Calculated properties

C (Fd-3m), Ag_{C} defect, charge -2, spin 1/2, about Cs symmetry, nucleus: Ag with 12 C at 1.90 to 2.59 Å, part of the defect, 1.91 Å from the atom with the most spin
functional: PBEsol on HSE06 geometries
remark: transition-metal guests' couplings missed their lab check; the orbital term is left out, and may be large
silver-107 anisotropic hyperfine interaction parameter b (with A∥ = a + 2b): -33.4 MHz

Sc-doped Pd(111) (one substitutional dopant, site 2.3 Å below the surface)
functional: rev-vdW-DF2
Δz of Sc from the topmost clean-surface atoms (positive outward): -2.15 Å
Sc displacement from the ideal lattice site: 0.11 Å
nearest Sc–Pd separation: 2.72 Å
q_Bader(Sc): 1.55 e
maximum host-atom displacement: 0.05 Å

amorphous gallium-zinc oxide (1:5 Ga:Zn), Zn atom (bonded to 4 O; 2.55 Å from the defect) at interstitial H (charge +1; as a hydroxyl; nearest metals Zn at 2.5 Å, Ga at 2.5 Å, Zn at 2.5 Å, Zn at 2.6 Å and Zn at 2.7 Å)
functional: DFT-r2SCAN
remark: not checked against measurements; a learned potential made the glass; without the cell's charged background, about 0.2 eV higher per unit of positive charge; with the core hole its sign may differ
Zn 1s binding energy shift in the initial-state approximation, relative to the Zn mean in the pristine film: 0.06 eV
initial-state chemical shift of the Zn 1s XPS binding energy from the same atom's defect-free value: 0.21 eV

α-cristobalite SiO2(101) with 4.9 single silanols per nm², reaction O-Ta(NMe2)4* + NH2 → O-Ta(NMe2)3(NMeCH2)* + NH3 (hydrogen abstraction by a radical; following O-H* + Ta(NMe2)5 → O-Ta(NMe2)4* + HNMe2; the grafted Ta is bonded to one O of the surface), 1.63 nm² cell
functional: rev-vdW-DF2//r2SCAN+rVV10
remark: not checked against measurements
reaction energy from separated reactants to separated products: -1.10 eV
reaction energy from isolated reactants to adsorbed products (before desorption): -1.22 eV
energy required to desorb the gaseous product: 0.12 eV

the gas-phase oxidative addition Mo(CH2CHCHCH2)2 + H2O → MoH(CH2CHCHCH2)2(OH)
functional: transition-state theory with Eckart tunneling on r2SCAN-D4//ωB97X-D3(BJ)
remark: the same calculation in ωB97M-V missed its lab check on rates; needs a change of spin, so may be far slower; another path, which needs no crossing of spins, may set the rate; may be far slower at low pressure
log10 k_HPL (singlet pathway, T = 100 °C, k in cm³/molecule/s): -21.5
log10 k_HPL (singlet pathway, T = 200 °C, k in cm³/molecule/s): -20.1
log10 k_HPL (singlet pathway, T = 300 °C, k in cm³/molecule/s): -19.1
log10 k_HPL (singlet pathway, T = 400 °C, k in cm³/molecule/s): -18.4

amorphous oxide with a metal composition of In:Ga:Zn = 3:1:2, Zn atom (bonded to 4 O; 2.48 Å from the defect) at interstitial H (charge +1; as a hydroxyl; nearest metals Zn at 2.4 Å, Zn at 2.5 Å, Zn at 2.7 Å, Zn at 2.8 Å and Ga at 3.1 Å)
functional: DFT-r2SCAN
remark: not checked against measurements; a learned potential made the glass; without the cell's charged background, about 0.2 eV higher per unit of positive charge; with the core hole its sign may differ
Zn 1s binding energy shift in the initial-state approximation, relative to the Zn mean in the pristine film: 0.32 eV
initial-state chemical shift of the Zn 1s XPS binding energy from the same atom's defect-free value: -0.10 eV

amorphous oxide with a metal composition of In:Ga:Zn = 1:4:1, Ga atom (with a share of the trapped electrons; neighbours O at 1.91, 1.93 and 1.97 Å; nearest metal Zn at 2.56 Å; 3.16 Å from the defect) at interstitial H (charge -1; as a hydroxyl; nearest metals Ga at 2.4 Å, Ga at 2.6 Å, Zn at 2.7 Å, Ga at 2.8 Å and In at 3.0 Å)
functional: DFT-r2SCAN
remark: a learned potential made the glass; it may ionize in a larger cell; metals trap two of the electrons, and in HSE06 such forms are almost never as stable as charge +1
increase in s-electron count within the atomic sphere relative to the same atom without the defect: 0.14

SiH2Cl2 on the Si-terminated (111) surface of NiSi2 precovered with 15.6 Ni/nm², 1.15 nm² of surface per periodic cell
functional: rev-vdW-DF2
remark: an adsorbed state may be short-lived; it may split as it lands
minimum bond length from adsorbed-species silicon to surface nickel: 2.30 Å
shortest bond from adsorbate Si to surface Si: 2.81 Å
minimum bond length from adsorbed-species hydrogen to surface nickel: 1.53 Å
minimum bond length from adsorbed-species chlorine to surface nickel: 2.33 Å
max. Cl-Si bond length (adsorbate): 2.20 Å
intra-adsorbate Si–H bond length: 1.77 Å

H_i in the interface region of HfO2 on In-terminated InP(001), 6.2 Å into the InP from interface 2, the lower cation-terminated (001) face of InP against HfO2, bonded to 1 P at charge +1, bonded to 1 In at charge -1
functional: DFT-HSE06
remark: one site in one model; one charge is only metastable; its depth differs with its charge; this method missed its lab check
(+1/0) charge transition level above the VBM of InP: 1.67 eV
conduction band minimum of InP minus the (+1/0) charge transition level: -0.35 eV
(+1/0) charge transition level above the a-HfO2 VBM: 3.19 eV
(+1/0) charge transition level below the CBM of amorphous HfO2: 2.36 eV

bare zinc-blende ZnS(110), O atom (bonded to H and C, and to Zn of the surface; donating an H bond to S) of intact adsorbed MeOH, coverage = 0.82/nm2
functional: HSE06 ΔSCF on r2SCAN+rVV10 geometries
remark: not checked against measurements
chemical shift ΔEb of the O 1s binding energy relative to O bound to H and C in gaseous methyl alcohol: -0.26 eV

anatase (TiO2), Bi_{Ti} defect, charge 0, spin 1/2, about D2d symmetry, nucleus: O with 2 Ti at 1.97 to 1.99 Å and 1 Bi at 2.18 Å, 2.18 Å from the atom with the most spin, mean of 2 alike
functional: PBEsol on HSE06 geometries
remark: this charge is never the stable one
¹⁷O isotropic hyperfine coupling constant: -13.4 MHz
anisotropic ¹⁷O hyperfine coupling constant b (A∥ = a + 2b): -15.6 MHz
¹⁷O nuclear quadrupole coupling e²Qq/h: 3.16 MHz
spin density integrated over the atom's Voronoi cell: 0.102 electrons

O_i in amorphous InGaZnO4, at a site where it rests at charge 0 as a peroxide ion, with O bonded to Ga at 1.87 Å, Zn at 2.24 Å, and O bonded to Zn at 2.02 Å, Zn at 2.17 Å, In at 2.31 Å
functional: DD-PBE0
remark: a learned potential made the glass; not checked against measurements, and a related check on crystals missed; a single hole may be bound too weakly; one site in one model
(-/2-) CTL below the CBM: 1.75 eV
(-/2-) CTL above the VBM: 1.85 eV

Ga2O3 (C2/m), cleavage through a sheet of interstitial H in the (100) plane, monoclinic β-gallia structure, b < c < a, β 104°, 11.29 H nm⁻² (2 H per primitive cell of the surface), neutral, cleavage plane in a 1.83 Å gap between layers, both cleaved faces ending in O
functional: PBEsol on rescaled r2SCAN geometries
remark: not checked against measurements; the guests' form in the crystal is probably only metastable
segregation energy per H atom from the bulk to the relaxed fracture surface (negative for an embrittler): -0.79 eV
relative shift of the relaxed separation work from the pure-crystal value: -116.1 %
relaxed work of separation W_sep (both surfaces combined): -0.197 J/m²

elementary step CH3CH(CH3)NCCH3* → CH3C(CH3)NCCH3* + H* on the Al/Cu-terminated θ-CuAl2(101) surface
functional: r2SCAN+rVV10//rev-vdW-DF2
remark: not checked against measurements
reaction energy for separately adsorbed reactants and products: 0.79 eV

SiO2 on Si(001), Si atom (bonded to 3 O at 1.60 to 1.62 Å and 1 Br at 2.20 Å; bonded to the added Br; 3.2 Å into the amorphous SiO2 from the interface) at a Si dangling bond (backed by three O) with added Br (charge 0; 2.9 Å into the amorphous SiO2 from the interface) in a stack
functional: r2SCAN ΔSCF on HSE06 geometries
remark: atoms' shifts narrowly missed their lab check; one small model of the interface; the frozen core made Si's shifts 12% too large in test molecules; includes this model's interface dipole
BE(Si 2p) − mean BE(Si 2p inside defect-free Si): 4.17 eV

layered hexagonal (held flat) GaN with Zn on 16.7% of the cation sites and Hf on 16.7% of the cation sites, clamped to the wurtzite phase's (0001) plane at -2% biaxial strain, one quasi-random Ga32Zn8Hf8N48 cell
functional: HSE06 on r2SCAN+rVV10 geometries
remark: not checked against measurements
relative energy (wurtzite film = 0): 475.8 meV per formula unit

W2C (P-31m), Bi_{W} defect, chemical potentials bounded by the elemental phases or spontaneous vacancy formation, competing compounds not considered
functional: DFT-r2SCAN
remark: not checked against measurements
Bi impurity formation energy in the W-rich limit, referenced to bulk Bi: 5.77 eV
Bi impurity formation energy in the C-rich limit, referenced to bulk Bi: 5.73 eV

gaseous Ge(allyl)Me3, name: (allyl)trimethylgermane
functional: G0W0@ωB97X-D3(BJ)//ωB97X-D3(BJ)
binding energy of occupied level 7, counted from the highest, with levels of like energy grouped: 14.3 eV
binding energy of occupied level 8, counted from the highest, with levels of like energy grouped: 14.6 eV
binding energy of occupied level 9, counted from the highest, with levels of like energy grouped: 15.8 eV
binding energy of occupied level 10, counted from the highest, with levels of like energy grouped: 16.1 eV
binding energy of occupied level 11, counted from the highest, with levels of like energy grouped: 18.4 eV

a single Ru adatom on Au(111) under 1.5% of biaxial tension
functional: transition-state theory on PBEsol with r2SCAN+rVV10's prefactor
remark: not checked against measurements
hop frequency per pathway in the easiest direction at 25 °C: 3.6e+10 s⁻¹
hop frequency per pathway in the easiest direction at 100 °C: 8.5e+10 s⁻¹

gas-phase ion-pair formation e⁻ + Y(NMe2)2(OH) → Y(NMe2)(OH)⁺ + NMe2⁻ + e⁻
functional: B2GP-PLYP-D3(BJ)//ωB97X-D3(BJ)
remark: not checked against measurements
thermodynamic energy threshold E_thr at 0 K: 8.43 eV

Mo(110)-(2×1)-O (θ = 1/2, 3-fold hollow sites), C atom (bonded to 3 H and C; one of 4 alike) of intact adsorbed Si(OEt)4, coverage = 0.89/nm2
functional: r2SCAN ΔSCF on r2SCAN+rVV10 geometries
remark: its lab check passed, but had no case like this; at best metastable, as a reacted form is lower; the hole is probably overscreened in this small cell
C 1s core-level binding energy (CLBE, Fermi-level reference, aligned to one measured peak): 285.18 eV

clean Si(100)-p(2×2) (buckled dimers) + 13.5 F/nm², one impact of a neutral 50 eV Ar atom, impinging along the normal, 0.1 Å off the middle of the widest gap between top atoms, lateral distances 1.44 Å to F sitting 0.5 Å below the top and 0.89 Å to Si sitting 3.5 Å below the top, 0 K slab, when the force on the projectile peaks
functional: RPBE on r2SCAN geometries
remark: not checked against measurements; one trajectory, not a mean
potential energy relative to the slab at rest and the projectile at infinity: 24.43 eV

gas-phase ion-pair formation e⁻ + YCp2Br → YCpBr⁺ + Cp⁻ + e⁻
functional: PBE0-D3(BJ)//ωB97X-D3(BJ)
remark: not checked against measurements
thermodynamic energy threshold E_thr at 0 K: 8.29 eV

Pca2₁ Hf0.5Zr0.5O2 with 3.12% Ba on cation sites, compensated by vacancies on 1.56% of O sites, film constrained in plane to the (111) net of the polar phase, biaxially strained by +3%, own lowest-energy orientation, alloy modeled by one Zr16Hf15BaO63 SQS
functional: DFT-PBEsol
remark: not checked against measurements
minimum pseudocubic lattice parameter: 5.105 Å
intermediate-length cell edge in the pseudocubic setting: 5.130 Å
longest pseudocubic lattice parameter: 5.330 Å

AsH3 on the hydroxylated (111) surface of cubic bixbyite In2O3, 3.4 bridging OH nm⁻², coverage 0.56 per nm², reacted: split into AsH2 (on O) and H (on O), 1 As-H bond opened
functional: rev-vdW-DF2//r2SCAN+rVV10
remark: not checked against measurements; electrons probably enter the slab's conduction band, so it's sensitive to the cell and method; other products may be lower
adsorption energy with surface reaction, referenced to the gas-phase molecule (exothermic negative): -0.84 eV

pristine β-Si3N4(0001), C atom (bonded to 3 H and N; one of 8 alike) of intact adsorbed Zr(NMe2)4, coverage = 0.67/nm2
functional: r2SCAN on r2SCAN+rVV10 geometries
remark: the surface is metastable, as it has a lower form; partly dissociated, with a bond stretched by over 18%
C Bader charge (ground state): 0.44 e
Q_Bader of C (final state, incl. core-hole charge): -0.74 e
core-hole-induced increase in the adsorbate's Bader electron count (overestimates CT): 0.23
max–min spread in initial-state C 1s chemical shifts among like atoms: 0.63 eV

amorphous In-Ga-Zn oxide (In:Ga:Zn = 2:1:3), In atom (bonded to 5 O; 3.55 Å from the defect) at interstitial H (charge -1; as H on metal; nearest metals In at 1.9 Å, In at 2.5 Å, In at 2.5 Å, Zn at 2.5 Å and Ga at 2.7 Å)
functional: DFT-r2SCAN
remark: not checked against measurements; a learned potential made the glass; usually not the lowest form at this charge; without the cell's charged background, about 0.2 eV higher per unit of positive charge; with the core hole its sign may differ
In 1s binding energy shift in the initial-state approximation, relative to the In mean in the pristine film: -0.29 eV
initial-state chemical shift of the In 1s XPS binding energy from the same atom's defect-free value: -0.17 eV

interstitial O near the interface of amorphous HfO2 on amorphous InGaZn4O7, 2.4 Å into the amorphous HfO2 from interface 1, bonded to 3 Hf + 1 O at charge +2, bonded to 4 Hf at charge -2
functional: HISS
remark: one site in one model; includes a wider rearrangement of the stack; the defect moves or rebonds away from this site; not converged with the cell's size; its depth differs with its charge; the same calculation in HSE06 missed its lab check
U_eff (q = 0): 2.82 eV

bare wurtzite ZnO(10-10), ordered monolayer of the thiol C6HF5S (R-SH → RS* + H*, R = pentafluorophenyl, H* on a surface anion), 2.39 molecules per nm², 2 per cell
functional: optB88-vdW on rev-vdW-DF2 geometries
remark: this kind of calculation missed its lab check; such changes were mostly too negative
vacuum level shift ΔE_vac on coating, excluding band bending: 0.26 eV

AlN, Cl_{N} defect, total magnetization (μB): 1 for q = +1, 0 for q = 0, metastable minimum for q = 0
functional: DFT-r2SCAN
remark: such values missed their lab check
0 K emission peak width (FWHM) for capture of a VBM hole by the 0 charge state: 0.68 eV

Ni2Si (Pnma), dissolved W, rich limits set by the pure elements or spontaneous vacancies, ignoring other compounds
functional: optB86b-vdW on r2SCAN geometries
remark: the same calculation in r2SCAN missed its lab check
Ni-rich equilibrium activation enthalpy of diffusion via V_Ni, with its most stable site as the zero of energy: 3.07 eV
activation energy for Ni-vacancy-mediated diffusion at equilibrium under Si-rich conditions, referenced to the most stable site: 1.98 eV

amorphous oxide with a metal composition of In:Ga:Zn = 3:1:1, Ga atom (bonded to 4 O; 3.03 Å from the defect) at an O vacancy with one H 3.6 Å away (charge -1; as H on metal; the missing O was bonded to 3 In; the metals nearest to the vacant site are Ga at 1.7 Å, In at 1.7 Å, In at 2.3 Å, In at 3.1 Å and In at 3.1 Å)
functional: HSE06 on r2SCAN geometries
remark: such values missed their lab check; a learned potential made the glass; it may ionize in a larger cell; metals trap two of the electrons, and in HSE06 such forms are almost never as stable as charge +1; the sign means little, as η is near 1
C_Q(⁷¹Ga): -15.7 MHz